{"formula": "TaV₇", "sg": "No. 139", "case": "at 8 gigapascals", "xc": "HISS", "cell volume per atom [Å3/atom]": 13.2}